{"compound": "nitrogen on the oxygen site near the interface of a-HfO₂ on a-InGaZn₄O₇", "system": "at a depth of 0.2 Å in amorphous InGaZn₄O₇ from interface 2, with 2 Hf and 1 Zn nearest neighbors", "method": "HSE06", "remark": "one site in one model; a metastable level; the glass itself may hold the carrier; this method missed its lab check", "thermodynamic transition level ε(+2/+1) relative to the valence band maximum of amorphous InGaZn₄O₇ [eV]": 2.11, "separation between the amorphous InGaZn₄O₇ conduction-band edge and the +2/+1 trap level, E_C − E_t [eV]": 0.37, "thermodynamic transition level ε(+2/+1) relative to the valence band maximum of amorphous HfO₂ [eV]": 2.13, "separation between the amorphous HfO₂ conduction-band edge and the +2/+1 trap level, E_C − E_t [eV]": 3.43}
{"compound": "wurtzite GaN", "space_group": "P63mc", "system": "Be on Ga's site next to P on N's site, charge 0, Cs symmetry, local vibrational mode: the 4th highest of 6, in a phonon gap", "method": "r2SCAN", "KE(defect Be)/KE(mode)": 0.24, "modal KE fraction (N neighbour, 1.73 Å from defect Be)": 0.23, "kinetic energy fraction of the mode localized on a P neighbor at 2.22 Å from the defect Be": 0.15, "mode kinetic energy fraction on N at 1.74 Å from the defect Be atom (higher value of 2 such neighbors)": 0.07, "kinetic energy distribution (KED) fraction for the more weakly contributing of 2 N atoms located 1.74 Å from the defect Be": 0.07, "mode KE fraction on one nearby Ga": 0.03}
{"compound": "the reaction Ti(CH3)Cl3* → TiCl3* + CH3* on Al-terminated Al3Ti(110)", "method": "harmonic transition-state theory on r2SCAN+rVV10//rev-vdW-DF2", "remark": "the same calculation in rev-vdW-DF2 missed its lab check on barriers; may include the slab's own magnetism; the program warned about an electronic state", "log10 of the reverse reaction rate per site in s⁻¹ at unit coverages and 300 °C": 10.0}
{"compound": "initially bare Si(100), with buckled dimers (p(2×2)), after adsorbing 13.5 N per nm²", "system": "1.18 nm² cell", "method": "r2SCAN+rVV10", "remark": "a rebuilt layer, which a real surface needn't reach", "⟨Q_Bader⟩ for added N bound to 3 Si, the highest of which is more than 0.6 Å above it [e]": -2.36, "d_avg(N–Si) for introduced N bound to 3 Si (the highest of them more than 0.6 Å above that N) [Å]": 1.764}